| Formula | Space group | System | Theory | Remark | Result |
|---|---|---|---|---|---|
| monoclinic HfO2 | #14 | palladium incorporated on the hafnium sublattice (PdHf), net spin 0 μB at charge 0 and 1 μB at charge -1 | r2SCAN meta-GGA | such barriers missed their lab check, and real ones can be far lower | E_b (Marcus), electron capture, q = 0 0.71 eV |
| 4H-SiC | - | silicon on the carbon site (SiC), on the quasi-cubic site of C, net spin 1 μB at charge +1 and 0 μB at charge 0 | DD-r²SCAN | such barriers missed their lab check, and real ones can be far lower | Marcus activation energy for hole capture by the defect in charge state 0 0.00 eV |
| diamond cubic Si | #227 | sulfur-vacancy complex (SSi–VSi), net spin 0 μB at charge 0 and 1 μB at charge -1 | HSE06 hybrid DFT | the spin is unsure; other motions may carry the capture; the carrier changes its orbital on the way; such barriers missed their lab check, and real ones can be far lower | Marcus activation energy for hole capture by the defect in charge state -1 0.92 eV |
| β-Si3N4 | - | osmium incorporated on the silicon sublattice (OsSi), net spin 0 μB at charge 0 and 1 μB at charge -1 | r2SCAN meta-GGA | the carrier changes its orbital on the way; such barriers missed their lab check, and real ones can be far lower | E_b (Marcus), electron capture, q = 0 0.55 eV; height of the crossing point above the initial-state minimum in the configuration coordinate diagram, hole capture at q = -1 1.58 eV; Marcus activation energy for hole capture by the defect in charge state -1 1.43 eV |
| hexagonal GaN | - | pair made of lithium incorporated on the gallium sublattice and a nitrogen vacancy (LiGa–VN), net spin 0 μB at charge +1 and 1 μB at charge 0 | DD-r²SCAN | one charge is never the lowest (negative U); such barriers missed their lab check, and real ones can be far lower | E_b (Marcus), electron capture, q = +1 0.30 eV; height of the crossing point above the initial-state minimum in the configuration coordinate diagram, hole capture at q = 0 0.14 eV; Marcus activation energy for hole capture by the defect in charge state 0 0.08 eV |
| monoclinic Ga2O3 | - | manganese incorporated on the gallium sublattice (MnGa), on the Ga site with 6 O neighbours at a mean 2.00 Å, net spin 4 μB at charge 0 and 5 μB at charge -1 | DD-r²SCAN | the host also self-traps holes; such barriers missed their lab check, and real ones can be far lower | Marcus activation energy for hole capture by the defect in charge state -1 0.92 eV |
| α-quartz SiO2 | - | pair made of magnesium incorporated on the silicon sublattice and the hydrogen interstitial (Mg_Si–H_i), net spin 1 μB at charge 0 and 0 μB at charge -1 | HSE06 hybrid DFT | other motions may carry the capture; the carrier moves to other atoms on the way, and a lower barrier may exist; one vibration describes it poorly; such barriers missed their lab check, and real ones can be far lower | Marcus activation energy for hole capture by the defect in charge state -1 0.08 eV |